DD-RSH-CAM run on Pb3O4 (Pbam, orthorhombic) finished: computed E_g (DD-RSH-CAM) = 2.55 eV [experiment: Pb3O4 (red lead, P42/mbc): band gap 2.14 eV]
r²SCAN run on BaB2O4 (R-3) finished: crystallographic density D_x = 3.70 g/cm³, energy above the lowest-energy combination of other phases = 10 meV atom⁻¹, E_coh per atom = 6.58 eV atom⁻¹ [experiment: BaB2O4 (β, R3c): density 3.849 g/cm³]
r2SCAN+rVV10 run on CsRbNi12In14 (R3m, rhombohedral) finished: area-averaged γ of the equilibrium crystal shape (ECS) = 0.31 J m⁻², fraction of the Wulff shape covered by the predominant {hkl} family = 83 %, flatness of the equilibrium crystal shape = 8.98, Wulff shape elongation = 1, sphericity Ψ of the equilibrium particle shape = 0.46
r²SCAN run on KCoO2 (P4/nmm) finished: enthalpy of formation = -1.46 eV atom⁻¹
r²SCAN run on Sc6GeTe5 (C2/m) finished: volume = 24.9 A^3/atom
r2SCAN+rVV10 run on Mg2In4SeS7 (Cm, monoclinic) finished: bulk modulus B = 75 GPa
r²SCAN run on Pd2B (Pbcn, orthorhombic) finished: enthalpy of formation = -0.27 eV atom⁻¹
r²SCAN run on Ir2Ga2Si (Pbcn) finished: enthalpy of formation = -0.54 eV atom⁻¹
r²SCAN run on TaNbBC (Cmcm, orthorhombic) finished: enthalpy of formation = -0.73 eV atom⁻¹
r²SCAN run on RhSF (P42/mmc, tetragonal) finished: volume = 14.5 A^3/atom
r²SCAN run on KBa3ZnTa3N8 (P21/c, monoclinic) finished: crystallographic density D_x = 6.72 g/cm³, energy above the lowest-energy combination of other phases = -5 meV atom⁻¹, E_coh per atom = 5.57 eV atom⁻¹
r2SCAN+rVV10 run on SnIrTe (P21/c, monoclinic) finished: bulk modulus B = 123 GPa
r²SCAN run on BaO3 (Aea2, orthorhombic) finished: crystallographic density D_x = 4.59 g/cm³, energy above the lowest-energy combination of other phases = 103 meV atom⁻¹, E_coh per atom = 4.11 eV atom⁻¹
r²SCAN run on Li3Ag2Sc3In2O10 (P-3m1, trigonal) finished: volume = 11.9 A^3/atom
r²SCAN run on HfCuAu (P4/nmm, tetragonal) finished: crystallographic density D_x = 14.49 g/cm³, energy above the lowest-energy combination of other phases = 102 meV atom⁻¹, E_coh per atom = 4.89 eV atom⁻¹, total density of states (TDOS) at E_F = 0.34 per eV per atom
r²SCAN run on Pb2RhTaO6 (Fm-3m), (210) surface (remark: may be polar) finished: surface energy per unit area = 1.23 J m⁻²